With DFT (r2SCAN), we obtain for trigonal sodium erbium fluoride NaErF4 [P3, #143] a bulk elastic modulus of 91 GPa. With DFT (r2SCAN), we obtain for orthorhombic scandium magnesium aluminum germanide Sc3MgAl7Ge [Pmmm, #47] a bulk elastic modulus of 86 GPa. With DFT (r2SCAN), we obtain for rhombohedral AlMgO6ScTi [R3, #146] a bulk elastic modulus of 195 GPa. Calculations on Na4B5C5 [Ima2] with DFT (r2SCAN) yield a bulk elastic modulus of 129 GPa. With DFT (r2SCAN), we obtain for hexagonal scandium titanium boride ScTiB4 [P6/mmm, #191] a bulk elastic modulus of 226 GPa. Calculations on orthorhombic B6BeSiZr4 [Pmm2, #25] with DFT (r2SCAN) yield a bulk elastic modulus of 209 GPa. With DFT (r2SCAN), we obtain for trigonal silver bismuth sulfide AgBiS2 [P3121, #152] a bulk elastic modulus of 40 GPa. With DFT (r2SCAN), we obtain for orthorhombic molybdenum oxide Mo3O8 [Cmmm, #65] a bulk elastic modulus of 216 GPa. Calculations on monoclinic lead niobium oxide PbNb2O6 [C2/c, #15] with DFT (r2SCAN) yield a bulk elastic modulus of 105 GPa. With r²SCAN+U, we obtain for MnTe2O5 [P42/nbc] a bulk elastic modulus of 54 GPa. With DFT (r2SCAN), we obtain for LaGdO3 [Pna21] a bulk elastic modulus of 134 GPa. With DFT (r2SCAN), we obtain for cubic sodium lead palladium oxide NaPbPd6O8 [Pm-3, #200] a bulk elastic modulus of 168 GPa.